The (10-10) facet of rhombohedral ordered Sc0.5Al0.5N [No. 166] (3.5 Å film) was studied in DFT (PBEsol), where its ionization potential (IP) equals 4.38 eV. The (110) facet of zinc-blende cadmium sulfide [No. 216] (16.8 Å film) was studied in DFT (PBE), where its ionization potential (IP) equals 6.00 eV. When CdS (phase not stated) is measured, the ionisation energy is 6.7 eV (single crystal, (110) face, 1x1 surface). A (001) surface slab of silica (about 9 Å thick) was studied in SCAN, where its ionization potential (IP) equals 8.49 eV. Within DFT-LDA, a 2D sheet of rhombohedral ScSbSe2Te [No. 160] (1 layer) (remark: doubtful) is found to have an ionization potential (IP) of 5.85 eV. Within r2SCAN meta-GGA, a 2D sheet of rhombohedral boron nitride (2 layers) (remark: doubtful) is found to have an ionization potential (IP) of 6.09 eV. Within DFT (PBE), the (11-20) surface of Al3As2Sb [P3m1] (8.3 Å film) is found to have an ionization potential (IP) of 5.10 eV. Within DFT-LDA, a 2D sheet of orthorhombic antimony trisulfide [No. 62] (1 layer) is found to have an ionization potential (IP) of 5.42 eV. The point defect Te_Se in a sheet of InGaSSe (1 in 9) was studied in DFT (PBE) (remark: doubtful), where its ionization potential (IP) equals 5.90 eV.